We ran r2SCAN meta-GGA on Ti3InO (Pm-3m, No. 221) and found that its formation energy is -1.25 eV/atom.
We ran HSE06 hybrid DFT on Zr2MoO6 (P-1, No. 2) and found that its formation energy is -2.94 eV/atom.